Computed values

monoclinic Ag3F2 (space group C2/m, #12) by HSE => formation energy -0.86 eV/atom
tetragonal BiZnO2Br (space group P4mm, #99) by r²SCAN+rVV10 => total magnetic moment per atom 0.00 μB/atom
orthorhombic BaPtHg (space group Pnma, #62) by r²SCAN => total magnetic moment per atom 0.00 μB/atom
rhombohedral WC (space group R-3m, #166) by r²SCAN => ρ_calc 15.63 g cm⁻³, signed distance to the hull of all other phases (positive above) 53 meV atom⁻¹, cohesive energy of the solid 7.91 eV/atom, DOS at the Fermi level 0.18 per eV per atom [lab value: WC (P-6m2): density = 15.5 g/cm³ (ceramic, typical value); WC (hexagonal, P-6m2): cohesive energy = 8.31 eV per atom (atomization energy from thermochemical data at 298 K)]
tetragonal SmZn2Ga2 (space group I4/mmm, #139) by r²SCAN => V/N 18.4 A^3/atom
tetragonal Cs3Hg4F12 (space group P4/mmm, #123) by r²SCAN => V/N 19.4 A^3/atom
triclinic Ta5Ni2Ge3 (space group P1, #1) by r²SCAN => total magnetic moment per atom 0.00 μB/atom
orthorhombic SiHClF2 (space group Cmc2_1, #36) by optB86b-vdW => formation energy -1.95 eV/atom
hexagonal RbTaSe3 (space group P6_3mc, #186) by r²SCAN+rVV10 => formation energy -1.12 eV/atom
orthorhombic CsNiTiOF5 (space group Imma, #74) by r²SCAN+U => computed band gap 3.60 eV
rhombohedral LiScGe2O6 (space group R3, #146) by HSE => computed smallest direct band-gap energy E_g,dir 4.97 eV
Cs2WO4 (space group C2/m) by r²SCAN+rVV10 => ρ_calc 5.43 g cm⁻³, signed distance to the hull of all other phases (positive above) -125 meV atom⁻¹, cohesive energy of the solid 5.45 eV/atom